| crystal | symmetry | system | experiment | functional | result |
|---|---|---|---|---|---|
| CaSiN2 | Pbca | on the r2SCAN structure | optical gap = 4.16 eV (orthorhombic, approximate value, diffuse reflection spectrum) | evGW0 | calculated smallest direct gap 5.61 eV |
| cubic Laves phase lanthanum dialuminide | - | - | - | rVV10 | elastic stiffness coefficient c33 141 GPa; elastic stiffness coefficient c44 42.7 GPa; elastic stiffness coefficient c66 42.7 GPa |